DFT results

r²SCAN-D4/SMD//B3LYP-D4 with no outer waters run on aqueous conversion of [Zn(C3H4N2)(H2O)5]²⁺ (octahedral, singlet, ligand bound by 1 ring N, protonated at ring N) to [Zn(C3H4N2)(H2O)4]²⁺ (trigonal bipyramidal, singlet, ligand bound by 1 ring N, protonated at ring N), balanced by liquid water; ligand, in any protonation state: pyrazole (remark: not checked against measurements) finished: standard-state Gibbs free energy change (25 °C) = 13.2 kJ mol⁻¹
rev-vdW-DF2 run on the reaction CHNH2* → CHNH* + H* on Si-terminated MnP-type RhSi(011) (axes b < a < c) (remark: not checked against measurements) finished: reaction energy with each species adsorbed separately = -0.15 eV
ωB97M-V//ωB97X-D3(BJ) run on gas-phase dissociation GaMe(vinyl)⁻ → GaMe + C2H3⁻ (remark: not checked against measurements) finished: energy change on dissociation at 0 K = 2.16 eV
DFT (r2SCAN) run on amorphous InGaO_x (In/Ga = 1/1), In atom (bonded to 5 O at 2.07 to 2.32 Å), defect-free, melt-quenched sample 1 (remark: such values missed their lab check, which had only other elements; a learned potential made the glass) finished: ¹¹⁵In nuclear quadrupole coupling constant (C_Q) = 357 MHz, η_Q = 0.83
DFT (r2SCAN) run on IGZO (P2/m), substitutional Rh impurity at the Ga site, no cation disorder, net spin moment per supercell 0 μB in charge state +2 and 1 μB in charge state +1 (remark: a lower electronic state was found; one charge would lose its carrier to a band; from an extrapolated curve; such barriers missed their lab check, and real ones can be far lower) finished: classical thermal barrier for electron capture from the 1D configuration-coordinate model, starting charge state +2 = 0.19 eV
DD-RSH-CAM + a hydrogenic model with r²SCAN's band mass run on indium arsenide, substitutional S impurity at the As site (remark: spin-orbit coupling matters here, and is left out; this method missed its lab check) finished: (+1/0) defect level above the top of the valence band = 0.53 eV, (+1/0) defect level below the bottom of the conduction band = 0.00 eV
rev-vdW-DF2 run on MoO3 adsorbed on Mo(321) (remark: this method missed its lab check on binding energies) finished: adsorption free energy in the harmonic approximation at 200 °C and 10 Pa = -5.97 eV, adsorption free energy in the harmonic approximation at 300 °C and 10 Pa = -5.69 eV, adsorption free energy in the harmonic approximation at 400 °C and 10 Pa = -5.41 eV
r²SCAN + dilute-defect thermodynamics with r²SCAN vibrations run on intermetallic Al2Ti (Cmmm), missing Al atom, Wyckoff multiplicity 2, site symmetry mmm, lowest such form found, a < b (remark: this method missed its lab check on diffusion in compounds; uses lower magnetic states in which it wasn't relaxed) finished: log10 of the equilibrium defect concentration per lattice site at 400 °C in the stoichiometric crystal = -13.4, log10 of the equilibrium defect concentration per lattice site at 400 °C with 0.2 at.% excess Al = -15.4, log10 of the equilibrium defect concentration per lattice site at 400 °C with 0.2 at.% excess Ti = -11.5